Calculated properties

Rh2BaAsP [Cmcm] by r2SCAN -> lightness in the CIE L*a*b* color space 67, CIELAB a* 3, CIE 1976 b* coordinate 2, C*ab 3